Calculated properties

Crystal & Symmetry & Case & Functional & Result \\
\hline
B2 CoAl & Pm-3m & titanium-on-cobalt substitution, 1-in-16 replacement & PBEsol & density of states within about 0.4 eV of the Fermi energy 0.582 states/eV per atom; near-E_F spin polarization 13.47 %; total spin magnetic moment of the cell 2.382 μ_B; maximum spin magnetic moment on a single atom 0.373 μ_B \\
corundum-type Ti2O3 & R-3c & F substituting for O, 4.17% F & vdW-DF3-opt2 & density of states within about 0.4 eV of the Fermi energy 0.600 states/eV per atom \\